Simulation summary

1. the reaction Ir(CH2CHCH2)3* → Ir(CH2CHCH2)2(CH2CCH2)* + H* on Ir(111) precovered with 3.1 CH2CHCH2 per nm², 1.61 nm² cell: harmonic transition-state theory on optB88-vdW//rev-vdW-DF2 (remark: the same calculation in rev-vdW-DF2 missed its lab check on clean surfaces' barriers; any barrier to entering the layer is left out; may be too fast, as any rise to the separated fragments isn't counted) common logarithm of the reaction probability per surface collision from the gas phase at 300 °C, layer blocking not included -2.6
2. reaction HCOOH* → HCO* + OH* on Ru(10-15) precovered with 2.4 Me-amd per nm², 1.69 nm² cell, Me-amd: N,N'-dimethylacetamidinate: harmonic transition-state theory on optB88-vdW//rev-vdW-DF2 (remark: the same calculation in rev-vdW-DF2 missed its lab check on clean surfaces' barriers; any barrier to entering the layer is left out) common logarithm of the reaction probability per surface collision from the gas phase at 300 °C, layer blocking not included 0.0
3. Si₂H₆* dissociation to 2 SiH₃* on Mo(110) pre-covered with 8.9 Cl atoms/nm², A = 1.12 nm²: harmonic transition-state theory on optB88-vdW//rev-vdW-DF2 (remark: the same calculation in rev-vdW-DF2 missed its lab check on clean surfaces' barriers; the layer rearranges into a higher form than its reference, and a lower one may exist; any barrier to entering the layer is left out; only an estimate, as no saddle converged) common logarithm of the reaction probability per surface collision from the gas phase at 300 °C, layer blocking not included -16.3
4. the reaction HF* → F* + H* on Si-terminated tetragonal MoSi2(112) precovered with 16.9 F per nm², 1.24 nm² cell: harmonic transition-state theory on rev-vdW-DF2 (remark: this method missed its lab check on clean surfaces' barriers; the layer has a lower arrangement that the search missed; the barrier may be too high, as the path starts above the reactants' lowest state; the surface itself rearranges; the layer rearranges into a higher form than its reference, and a lower one may exist; may include a further rebuilding of the surface) common logarithm of the reaction probability per surface collision from the gas phase at 300 °C, layer blocking not included -9.9
5. transfer of one hydrogen atom from HCOOH* to the surface, leaving HCOO*, on Rh(111) initially covered with 1.3 Cp rings/nm², A = 1.57 nm²: harmonic transition-state theory on r2SCAN+rVV10//rev-vdW-DF2 (remark: the same calculation in rev-vdW-DF2 missed its lab check on clean surfaces' barriers; any barrier to entering the layer is left out; the slab's lower magnetic state isn't used) common logarithm of the reaction probability per surface collision from the gas phase at 300 °C, layer blocking not included 0.0